Calculated properties

Calculations on the conversion of WCl5(g) + 5 SiH(CH3)3(g) into elemental W(s) + 5 SiCl(CH3)3(g) + 5/2 H2(g) with ωB97M-V with measured sublimation enthalpies (remark: this method missed its lab check) yield a change in enthalpy on reaction, ΔH, at 298 K of -5.57 eV.
With ωB97M(2) with measured sublimation enthalpies and rev-vdW-DF2's formation energy of the solid, we obtain for the reaction CoCp2(g) + 2 SiH2I2(g) → CoSi2(s) + 2/3 CpH(g) + 10/3 C2H2(g) + 5/3 H2(g) + 2 I2(g) (remark: the same calculation in ωB97M-V missed its lab check) a change in enthalpy on reaction, ΔH, at 298 K of 8.39 eV.